Computed values

[DFT (r2SCAN)] shandite Sn2Ni3S2: width of the hyperbolic region = 0.00 eV, average interband ε₂ between 800 and 2500 nm = 30
[DFT (r2SCAN)] NbSbO4 (Pnna, orthorhombic): electron occupation of the 2p subshell per oxygen atom = 4.9, occupied O 2p band center relative to the valence band maximum = -3.01 eV
[DFT (r2SCAN)] Ga7Ta3 (C2/m, monoclinic): interband imaginary permittivity ε″ at 0.5 eV = 78, interband imaginary permittivity ε″ at 0.75 eV = 48, interband imaginary permittivity ε″ at 1 eV = 40, interband imaginary permittivity ε″ at 1.25 eV = 35, interband imaginary permittivity ε″ at 1.5 eV = 29, interband imaginary permittivity ε″ at 2 eV = 23
[DFT (r2SCAN)] TiTa5C6 (C2/m): Bader partial charge averaged over Ti sites = 1.76 e, Bader partial charge averaged over Ta sites = 2.02 e, Bader partial charge averaged over C sites = -1.98 e
[r2SCAN+rVV10] Sr2SnO8H8 (P2_1/c, monoclinic): elastic stiffness C11 = 81.6 GPa, elastic stiffness C12 = 60.3 GPa, elastic stiffness C13 = 41.2 GPa, elastic stiffness C22 = 74.7 GPa, elastic stiffness C23 = 45.4 GPa, elastic stiffness C33 = 87.8 GPa
[DFT (r2SCAN)] GaAgGeS4 (P1, triclinic): mean atoms-in-molecules (AIM) basin volume for Ag = 22.9 Å3, mean atoms-in-molecules (AIM) basin volume for Ga = 12.2 Å3, mean atoms-in-molecules (AIM) basin volume for Ge = 12.5 Å3, mean atoms-in-molecules (AIM) basin volume for S = 28.1 Å3
[DFT (r2SCAN)] RuAgO3 (R-3, rhombohedral): minimum Ru–O interatomic distance = 1.94 angstrom, minimum Ag–O interatomic distance = 2.30 angstrom
[r2SCAN+rVV10] BaSrCa2Te4 (P2/m): hole mass 16° off the ab-plane normal = 0.52 m_e, b-axis hole effective mass = 0.66 m_e, mh* (16° from a) = 0.70 m_e
[DFT (r2SCAN)] Ir3La3Si2 (Pnma, orthorhombic): mean atoms-in-molecules (AIM) basin volume for La = 21.8 Å3, mean atoms-in-molecules (AIM) basin volume for Ir = 26.7 Å3, mean atoms-in-molecules (AIM) basin volume for Si = 14.0 Å3
[r2SCAN+rVV10] Cs2TeI4Cl2 (I4/mmm): E_hull = 21 meV per atom, cohesive energy Ec = 2.54 eV per atom, density ρ = 4.44 g cm⁻³, DFT+SOC formation energy = -1.143 eV per atom
[r2SCAN+rVV10] InMnYSe3 (Cmcm, orthorhombic): mean atoms-in-molecules (AIM) basin volume for Y = 15.0 Å3, mean atoms-in-molecules (AIM) basin volume for Mn = 13.7 Å3, mean atoms-in-molecules (AIM) basin volume for In = 28.6 Å3, mean atoms-in-molecules (AIM) basin volume for Se = 33.8 Å3
[r2SCAN+rVV10] La4CaP5 (Immm, orthorhombic) (remark: metallic, and in good metals electrons carry most of the heat): bulk modulus divided by modulus of rigidity = 2.10, longitudinal speed of sound = 5.04 km s⁻¹, shear-wave speed cs = 2.72 km s⁻¹, average sound speed v_avg = 3.04 km s⁻¹, Debye temperature θD = 300 K, minimum lattice thermal conductivity κ_min = 0.64 W/(m K)
[DFT (r2SCAN)] Ga4Mg3Y2 (Cmce, orthorhombic): minimum Mg–Ga interatomic distance = 2.66 angstrom, minimum Y–Ga interatomic distance = 3.10 angstrom
[DFT (r2SCAN)] FeHfGe2 (Pbam, orthorhombic): electron occupation of the 4p subshell per germanium atom = 2.9, germanium 4p band centre (filled states only, Fermi level at zero) = -3.87 eV
[DFT (r2SCAN)] AuAg6Pt2 (C2/m, monoclinic): partial DOS of Pt 5d states at EF per eV and Pt atom = 0.31, partial DOS of Ag 4d states at EF per eV and Ag atom = 0.047, partial DOS of Au 5d states at EF per eV and Au atom = 0.10
[DFT (r2SCAN)] AgRhLa2 (R-3m, rhombohedral): abs. cross section per particle volume (small sphere in water, 400–700 nm) = 18 μm²/μm³, abs. cross section per particle volume (small sphere in water, 700–1350 nm) = 6.2 μm²/μm³